Relaxed structures from a DFT study of Mn at the Σ19 (331)[1-10] symmetric tilt grain boundary in fcc Cu

They can include metastable forms and reference structures, such as a clean host or a free molecule. Learned potentials proposed many of the starting structures, and made any amorphous part.

A bicrystal and its third vector (Cu223Mn, net moment 4.2 μB), relaxed in r2SCAN:
224
Lattice="10.1135 0 0.0001 5.0567 11.0209 0.0096 0.0002 0.0203 23.4002" pbc="T T T"
Cu 6.319 10.599 0.05
Cu 8.847 10.599 0.048
Cu 11.377 10.599 0.048
Cu 13.905 10.599 0.05
Cu 3.791 7.378 0.921
Cu 6.32 7.378 0.921
Cu 8.847 7.377 0.92
Cu 11.377 7.377 0.92
Cu 2.526 1.463 1.104
Cu 5.055 1.464 1.103
Cu 7.584 1.463 1.104
Cu 10.112 1.464 1.106
Cu 3.791 3.49 1.725
Cu 6.32 3.49 1.725
Cu 8.848 3.49 1.727
Cu 11.376 3.49 1.727
Cu 5.055 9.278 1.769
Cu 7.584 9.278 1.768
Cu 10.112 9.277 1.762
Cu 12.641 9.278 1.768
Cu 5.055 5.639 2.305
Cu 7.584 5.639 2.305
Cu 10.112 5.64 2.301
Cu 12.641 5.639 2.305
Cu 1.263 0.135 2.722
Cu 3.792 0.135 2.718
Cu 6.319 0.135 2.718
Cu 8.848 0.135 2.722
Cu 3.792 7.706 3.337
Cu 6.318 7.706 3.337
Cu 8.847 7.705 3.334
Cu 11.377 7.705 3.334
Cu 2.527 2.158 3.478
Cu 5.055 2.159 3.477
Cu 7.584 2.158 3.478
Cu 10.112 2.157 3.482
Cu 3.791 4.247 4.103
Cu 6.32 4.247 4.103
Cu 8.849 4.247 4.102
Cu 11.375 4.248 4.102
Cu 5.055 9.699 4.286
Cu 7.584 9.698 4.285
Cu 10.112 9.695 4.274
Cu 12.64 9.698 4.285
Cu 5.055 6.26 4.91
Cu 7.582 6.258 4.906
Cu 10.112 6.258 4.903
Cu 12.642 6.258 4.906
Cu 3.79 0.69 5.142
Cu 6.32 0.69 5.142
Cu 1.264 0.69 5.152
Cu 8.846 0.69 5.152
Cu 5.055 2.747 5.844
Cu 10.112 2.747 5.85
Cu 2.523 2.753 5.843
Cu 7.588 2.753 5.843
Cu 3.792 8.266 5.849
Cu 6.319 8.266 5.849
Cu 8.847 8.26 5.843
Cu 11.378 8.26 5.843
Cu 3.794 4.803 6.543
Cu 6.316 4.803 6.543
Cu 8.848 4.808 6.54
Cu 11.376 4.808 6.54
Cu 5.055 10.264 6.791
Cu 7.586 10.263 6.797
Cu 10.112 10.256 6.773
Cu 12.638 10.263 6.797
Cu 5.055 6.825 7.407
Cu 7.577 6.817 7.398
Cu 10.112 6.822 7.397
Cu 12.647 6.817 7.398
Cu 1.259 1.254 7.598
Cu 3.779 1.266 7.579
Cu 6.331 1.266 7.579
Cu 8.852 1.254 7.598
Cu 2.522 3.346 8.216
Cu 5.055 3.333 8.22
Cu 7.589 3.346 8.216
Cu 10.112 3.346 8.216
Cu 6.315 8.819 8.368
Cu 8.834 8.795 8.363
Cu 11.39 8.795 8.363
Cu 13.909 8.819 8.369
Cu 3.794 5.358 8.964
Cu 6.316 5.358 8.964
Cu 8.848 5.368 8.961
Cu 11.376 5.368 8.961
Cu 5.055 10.883 9.409
Cu 7.554 10.882 9.419
Mn 10.112 10.86 9.412
Cu 12.67 10.882 9.42
Cu 5.055 7.235 9.918
Cu 7.571 7.23 9.911
Cu 10.112 7.238 9.909
Cu 12.652 7.23 9.911
Cu 1.257 2.032 9.978
Cu 3.773 2.042 9.985
Cu 6.337 2.042 9.984
Cu 8.853 2.032 9.978
Cu 2.52 4.075 10.599
Cu 5.055 4.062 10.6
Cu 7.591 4.075 10.599
Cu 10.112 4.068 10.596
Cu 6.314 9.124 10.801
Cu 8.828 9.085 10.825
Cu 11.396 9.085 10.825
Cu 13.91 9.124 10.801
Cu 3.791 5.953 11.659
Cu 6.319 5.953 11.659
Cu 8.849 5.964 11.656
Cu 11.374 5.964 11.656
Cu 1.259 0.427 11.751
Cu 3.781 0.424 11.758
Cu 6.33 0.424 11.758
Cu 8.852 0.427 11.751
Cu 3.788 3.671 12.626
Cu 6.323 3.671 12.626
Cu 8.849 3.676 12.627
Cu 11.375 3.676 12.627
Cu 5.055 9.579 12.819
Cu 7.575 9.583 12.824
Cu 10.112 9.586 12.813
Cu 12.649 9.583 12.824
Cu 3.791 7.553 13.436
Cu 6.32 7.553 13.436
Cu 8.847 7.559 13.435
Cu 11.378 7.559 13.435
Cu 2.524 1.769 13.469
Cu 5.056 1.767 13.463
Cu 7.588 1.769 13.469
Cu 10.112 1.769 13.464
Cu 2.527 5.408 14.016
Cu 5.056 5.405 14.013
Cu 7.584 5.408 14.016
Cu 10.112 5.41 14.013
Cu 6.318 10.916 14.43
Cu 8.847 10.915 14.429
Cu 11.377 10.915 14.429
Cu 13.907 10.916 14.43
Cu 3.792 3.341 15.04
Cu 6.319 3.341 15.04
Cu 8.849 3.344 15.041
Cu 11.375 3.344 15.041
Cu 5.056 8.888 15.189
Cu 7.584 8.889 15.191
Cu 10.112 8.89 15.187
Cu 12.641 8.889 15.191
Cu 3.791 6.799 15.814
Cu 6.32 6.799 15.814
Cu 8.848 6.8 15.813
Cu 11.376 6.8 15.814
Cu 2.527 1.354 15.989
Cu 5.056 1.353 15.988
Cu 7.584 1.354 15.989
Cu 10.112 1.355 15.989
Cu 2.528 4.787 16.617
Cu 5.056 4.787 16.618
Cu 7.584 4.787 16.617
Cu 10.112 4.789 16.618
Cu 6.32 10.358 16.853
Cu 8.848 10.358 16.854
Cu 11.376 10.358 16.854
Cu 13.905 10.358 16.853
Cu 3.792 2.788 17.553
Cu 6.32 2.788 17.553
Cu 8.848 2.789 17.554
Cu 11.377 2.789 17.554
Cu 5.056 8.299 17.555
Cu 7.584 8.298 17.555
Cu 10.112 8.299 17.554
Cu 12.64 8.298 17.555
Cu 3.791 6.239 18.256
Cu 6.32 6.239 18.256
Cu 8.848 6.239 18.256
Cu 11.377 6.239 18.256
Cu 2.527 0.788 18.489
Cu 5.056 0.788 18.49
Cu 7.584 0.788 18.489
Cu 10.112 0.788 18.489
Cu 2.527 4.225 19.119
Cu 5.056 4.224 19.12
Cu 7.584 4.225 19.119
Cu 10.112 4.224 19.119
Cu 6.32 9.797 19.294
Cu 8.848 9.797 19.295
Cu 11.377 9.797 19.295
Cu 13.905 9.797 19.294
Cu 5.056 7.708 19.922
Cu 7.584 7.709 19.921
Cu 10.112 7.708 19.921
Cu 12.641 7.709 19.921
Cu 1.263 2.232 20.064
Cu 3.791 2.232 20.064
Cu 6.32 2.232 20.064
Cu 8.848 2.232 20.064
Cu 3.791 5.684 20.683
Cu 6.32 5.684 20.683
Cu 8.848 5.684 20.682
Cu 11.376 5.684 20.682
Cu 2.527 0.168 21.094
Cu 5.056 0.168 21.095
Cu 7.584 0.168 21.094
Cu 10.112 0.168 21.095
Cu 2.527 3.806 21.633
Cu 5.056 3.806 21.634
Cu 7.584 3.806 21.633
Cu 10.112 3.805 21.633
Cu 6.32 9.041 21.672
Cu 8.848 9.041 21.672
Cu 11.376 9.041 21.672
Cu 13.905 9.041 21.672
Cu 5.056 7.016 22.297
Cu 7.584 7.016 22.296
Cu 10.112 7.015 22.296
Cu 12.641 7.016 22.296
Cu 1.263 1.906 22.48
Cu 3.791 1.907 22.479
Cu 6.321 1.907 22.479
Cu 8.848 1.906 22.48
Cu 3.791 5.13 23.349
Cu 6.32 5.13 23.349
Cu 8.848 5.13 23.349
Cu 11.377 5.13 23.35
